TPSS run on AgSb2AlTe5 (P3m1) (remark: doubtful: it includes the strain energy of another functional's geometry) finished: formation energy = -0.1 eV per atom
DFT-LDA run on scheelite-type TcAgO₄ finished: formation energy = -1.5 eV per atom
rev-vdW-DF2 run on SnCuO₂ (P4mm) finished: formation energy = -1.0 eV per atom
DFT-LDA run on TiMo₂Se₆ (P3̄m1) (remark: doubtful: it includes the strain energy of another functional's geometry) finished: formation energy = -0.7 eV per atom